Computed values

With DFT-r2SCAN, we obtain for cleavage through a sheet of Ge on Al sites in the (111) plane of Al (Fm-3m) (3.63 Ge per nm² or 1 per 4 primitive cells of the plane, neutral cell, cut between atomic planes 2.30 Å apart) (remark: not checked against measurements) an ideal work of separation to form two relaxed surfaces of 1.642 J m-2.

Calculations on decohesion at a (110) layer of tin atoms substituting for copper in copper (Fm$\bar{3}$m) (tin sheet concentration 2.77/nm², equivalent to 1 in every 4 primitive planar cells, neutral supercell, split at an interlayer distance of 1.26 Å) with RPBE on rescaled r2SCAN geometries (remark: not checked against measurements) yield an ideal work of separation to form two relaxed surfaces of 2.11 J m-2.

Calculations on decohesion at a (0001) layer of titanium atoms substituting for cobalt in cobalt metal (P6$_{3}$/mmc) (titanium sheet concentration 4.78/nm², equivalent to 1 in every 4 primitive planar cells, neutral supercell, split at an interlayer distance of 1.98 Å) with r2SCAN+rVV10 on rescaled PBEsol geometries (remark: not checked against measurements) yield an ideal work of separation to form two relaxed surfaces of 4.96 J m-2.